First-principles data

* IrO3 (R-3c), S_i: r²SCAN volume change on inserting one S atom 29.9 Å3, ΔM_tot of the cell on adding one S atom 0.30 Bohr magnetons
* Co9Ge4B2 (I-42m), S_i: r²SCAN volume change on inserting one S atom 17.3 Å3, ΔM_tot of the cell on adding one S atom 2.23 Bohr magnetons
* HfY4N5 (I4/m), S_i: r²SCAN (remark: with one N atom pushed out of its site) volume change on inserting one S atom 31.2 Å3
* L12 ScAl3 (Pm-3m), interstitial S: r²SCAN volume change on inserting one S atom 22.7 Å3, ΔM_tot of the cell on adding one S atom 0.00 Bohr magnetons
* Ta4BTe8 (Pbam), S_i: r²SCAN+rVV10 volume change on inserting one S atom 25.4 Å3, ΔM_tot of the cell on adding one S atom 0.00 Bohr magnetons
* ZrGe2 (Cmcm), S_i: r²SCAN volume change on inserting one S atom 33.5 Å3, ΔM_tot of the cell on adding one S atom 0.00 Bohr magnetons
* Sc6Sb5Te (C2/m), interstitial S: r²SCAN+rVV10 volume change on inserting one S atom 28.0 Å3, ΔM_tot of the cell on adding one S atom 0.00 Bohr magnetons
* Al7C3N3 (P6_3mc), S_i: r²SCAN (remark: with one N atom pushed out of its site) volume change on inserting one S atom 14.2 Å3
* Bi3Sc4Te (Cmmm), S_i: r²SCAN+rVV10 volume change on inserting one S atom 29.9 Å3, ΔM_tot of the cell on adding one S atom 0.00 Bohr magnetons
* InGa7Sb8 (F-43m), interstitial S: r²SCAN+rVV10 volume change on inserting one S atom 24.0 Å3, ΔM_tot of the cell on adding one S atom 0.00 Bohr magnetons
* SnY5Te5 (C2/m), S_i: r²SCAN+rVV10 volume change on inserting one S atom 25.8 Å3, ΔM_tot of the cell on adding one S atom 0.00 Bohr magnetons
* Ru2MgO6 (P4_2/mnm), S_i: r²SCAN volume change on inserting one S atom 15.5 Å3, ΔM_tot of the cell on adding one S atom 0.00 Bohr magnetons
* epsilon-SnCu3 (Pmmn), S_i: r²SCAN volume change on inserting one S atom 34.3 Å3, ΔM_tot of the cell on adding one S atom 0.00 Bohr magnetons
* Mo5B3 (I4/mcm), S_i: r²SCAN volume change on inserting one S atom 16.0 Å3, ΔM_tot of the cell on adding one S atom 0.00 Bohr magnetons
* Nb4SrO6 (P4/mmm), S_i: r²SCAN (remark: with one O atom pushed out of its site) volume change on inserting one S atom 18.7 Å3
* SnZrCu2 (P6_3/mmc), S_i: r²SCAN volume change on inserting one S atom 24.8 Å3, ΔM_tot of the cell on adding one S atom 0.00 Bohr magnetons
* MoHf3C4 (R-3m), S_i: r²SCAN (remark: with one C atom pushed out of its site) volume change on inserting one S atom 26.3 Å3
* Al2Zn3Ag4 (P-1), S_i: r²SCAN volume change on inserting one S atom 31.1 Å3, ΔM_tot of the cell on adding one S atom 0.00 Bohr magnetons
* Ti2HfN4 (Cmcm), S_i: r²SCAN volume change on inserting one S atom 17.8 Å3, ΔM_tot of the cell on adding one S atom 0.00 Bohr magnetons
* Mn4Si7 (P-4c2), interstitial S: r²SCAN volume change on inserting one S atom 24.0 Å3, ΔM_tot of the cell on adding one S atom 2 Bohr magnetons
* Zr5O2N5 (C2/m), S_i: r²SCAN (remark: with one N atom pushed out of its site) volume change on inserting one S atom 15.9 Å3
* HfTaN2 (Pbcm), interstitial S: r²SCAN (remark: with one N atom pushed out of its site) volume change on inserting one S atom 23.0 Å3
* C49 HfSi2, S_i: r²SCAN (remark: with one Si atom pushed out of its site) volume change on inserting one S atom 17.3 Å3
* Y5ZrN6 (C2/m), interstitial S: r²SCAN (remark: with one N atom pushed out of its site) volume change on inserting one S atom 22.3 Å3